First-principles data

At the rVV10 level, ordered W0.5Mo0.5Te2 in No. 59 (+1.5% [001] uniaxial strain, lateral dimensions fixed) shows a minimum optical phonon frequency ω_min at the Γ point (imaginary modes negative) of 20.88 cm-1.

At the MACE-MPA-0 (machine-learned potential) level, ZnTaB4 in No. 47 (remark: doubtful: it relaxed to a cell whose proportions differ from the given one's by over 8%) shows a minimum optical phonon frequency ω_min at the Γ point (imaginary modes negative) of -106.0 cm-1.

At the MACE-MPA-0 (machine-learned potential) level, V2ScYO6 in No. 164 shows a minimum optical phonon frequency ω_min at the Γ point (imaginary modes negative) of 82.63 cm-1.

At the SevenNet-l3i5 (machine-learned potential) level, SnSiGe in No. 8 (-0.8% biaxial strain parallel to (100)) shows a minimum optical phonon frequency ω_min at the Γ point (imaginary modes negative) of 63.12 cm-1.

According to DFT-LDA, CdAgN in No. 187 has a minimum optical phonon frequency ω_min at the Γ point (imaginary modes negative) of 52.02 cm-1.

According to PET-MAD-S 1.6 (machine-learned potential), ordered Hf2.5Zr2.5Pt3 in No. 38 has a minimum optical phonon frequency ω_min at the Γ point (imaginary modes negative) of -31.85 cm-1.

According to DFT-LDA, Ca3Ga in Fm-3m has a minimum optical phonon frequency ω_min at the Γ point (imaginary modes negative) of 84.20 cm-1.

According to PET-OMAD-S (machine-learned potential), Pt2Ag2AlAs in P4mm has a minimum optical phonon frequency ω_min at the Γ point (imaginary modes negative) of 45.58 cm-1.

At the DFT-LDA level, an ultrathin sheet of ordered In0.5Ga0.5Te shows a minimum optical phonon frequency ω_min at the Γ point (imaginary modes negative) of 37.91 cm-1.

At the GGA-PBEsol level, PbRh in No. 194 (lattice fixed to that of RhSn) shows a minimum optical phonon frequency ω_min at the Γ point (imaginary modes negative) of 123.0 cm-1.

At the GGA-PBE level, beta-Si3N4 in No. 176 (at 16 gigapascals) shows a minimum optical phonon frequency ω_min at the Γ point (imaginary modes negative) of 161.4 cm-1.

According to PET-OMAD-S (machine-learned potential), ordered Cd0.5Hg0.5Se in No. 156 (+2.4% [1-100] uniaxial strain, lateral dimensions fixed) has a minimum optical phonon frequency ω_min at the Γ point (imaginary modes negative) of 25.94 cm-1.

According to GGA-PBE, ScCu2InO4 in P2/m has a minimum optical phonon frequency ω_min at the Γ point (imaginary modes negative) of 44.87 cm-1, a direction-averaged optical dielectric constant of 5.604 and a mean long-wavelength refractive index of 2.367.

At the GGA-PBEsol level, Ge5Si in No. 44 (+0.5% biaxial strain parallel to (001)) shows a minimum optical phonon frequency ω_min at the Γ point (imaginary modes negative) of 75.46 cm-1.

According to PET-OMat-S (machine-learned potential), NbVLi2Se6 in No. 83 has a minimum optical phonon frequency ω_min at the Γ point (imaginary modes negative) of -151.0 cm-1.

According to MACE-MPA-0 (machine-learned potential), TaNb3C4 in C2/m has a minimum optical phonon frequency ω_min at the Γ point (imaginary modes negative) of 103.6 cm-1.

According to GGA-PBEsol, a sheet of MoS2 (+0.75% uniaxial strain along a shortest lattice vector) has a minimum optical phonon frequency ω_min at the Γ point (imaginary modes negative) of 283.6 cm-1.

According to GGA-PBEsol, Ga2Al2PAs3 in No. 6 has a minimum optical phonon frequency ω_min at the Γ point (imaginary modes negative) of 76.43 cm-1.

According to MACE-MPA-0 (machine-learned potential), hexagonal diamond (C) has a minimum optical phonon frequency ω_min at the Γ point (imaginary modes negative) of 565.0 cm-1.

According to optB88-vdW, Sb2Te3 in No. 166 has a minimum optical phonon frequency ω_min at the Γ point (imaginary modes negative) of 44.06 cm-1.

According to SevenNet-0 (machine-learned potential), NiPtRu2 in No. 156 has a minimum optical phonon frequency ω_min at the Γ point (imaginary modes negative) of 52.71 cm-1.

At the GGA-PBE level, AlZnPdY in No. 216 shows a minimum optical phonon frequency ω_min at the Γ point (imaginary modes negative) of 88.64 cm-1.

According to GGA-PBE, NbZrBa2O6 in No. 225 has a minimum optical phonon frequency ω_min at the Γ point (imaginary modes negative) of 101.6 cm-1.

According to SevenNet-l3i5 (machine-learned potential), MoZrSi2 in No. 25 (remark: doubtful: it relaxed to a cell whose proportions differ from the given one's by over 8%) has a minimum optical phonon frequency ω_min at the Γ point (imaginary modes negative) of 115.0 cm-1.

According to Tersoff (force field), hexagonal-diamond Ge in No. 194 (-1.6% biaxial strain parallel to (10-10)) has a minimum optical phonon frequency ω_min at the Γ point (imaginary modes negative) of 108.8 cm-1.

According to PET-OMAD-S (machine-learned potential), InScO3 in No. 161 (-4.5% biaxial strain parallel to (0001)) has a minimum optical phonon frequency ω_min at the Γ point (imaginary modes negative) of 141.5 cm-1.

At the SevenNet-0 (machine-learned potential) level, InSc6N7 in No. 12 shows a minimum optical phonon frequency ω_min at the Γ point (imaginary modes negative) of 129.4 cm-1.

At the GGA-PBE level, In4AsSb3 in P-4m2 (at 2 GPa) shows a minimum optical phonon frequency ω_min at the Γ point (imaginary modes negative) of 34.57 cm-1.

At the PET-MAD-S 1.6+D3(BJ) (machine-learned potential) level, ordered Al0.8Ga0.2N in No. 160 shows a minimum optical phonon frequency ω_min at the Γ point (imaginary modes negative) of 116.0 cm-1.

At the GGA-PBEsol level, ε-TiH2 in I4/mmm (+0.8% biaxial strain in the (001) plane) shows a minimum optical phonon frequency ω_min at the Γ point (imaginary modes negative) of 1132 cm-1.

At the GGA-PBEsol level, cubic Laves phase Al2Y shows a minimum optical phonon frequency ω_min at the Γ point (imaginary modes negative) of 160.0 cm-1.

At the GFN1-xTB (tight binding) level, ordered W0.75Mo0.25S2 in No. 187 (+1% [1-100] uniaxial strain, lateral dimensions fixed) shows a minimum optical phonon frequency ω_min at the Γ point (imaginary modes negative) of 14.65 cm-1.